Simulation summary

| formula | symmetry | functional | remark | magnetic moment [μB/atom] |
|---|---|---|---|---|
| TbMgPd | P-62m | DFT-r2SCAN | 4f moments left out | 0.00 |
| rhombohedral Ga3Te | R-3m, #166 | DFT-PBEsol | - | 0.00 |
| rhombohedral MoPr6O12 | R-3, #148 | r²SCAN+rVV10 | 4f moments left out | 0.00 |
| trigonal WTeSe | P-3m1, #164 | r²SCAN+D4 | - | 0.00 |
| orthorhombic BaB2Se6 | Cmce, #64 | r²SCAN+rVV10 | - | 0.00 |
| double perovskite ZrMgLa2O6 | - | r²SCAN+rVV10 | - | 0.00 |
| cubic Sn2Ag3Ge3P6 | I-43m, #217 | DFT-r2SCAN | - | 0.00 |
| tetragonal ZnBa2 | I4/mmm, #139 | vdW-DF3-opt2 | - | 0.00 |